First-principles data

* S substituting for Si at the coincidence interface of Si-terminated NiSi2(111) with N-terminated TiN(111), substituting for Si 1.5 Å from the interface plane, one solute atom per 0.88 nm², matched at 7:12 surface cells, rotated by 10.9°, TiN strained by -2.8% and -2.8%: DFT (r2SCAN) (remark: not checked against measurements; an idealized interface, with no sites tried inside the TiN) bulk-to-segregation-site energy difference for the solute, substitutional in bulk NiSi₂ as reference (negative = exothermic segregation) -0.67 eV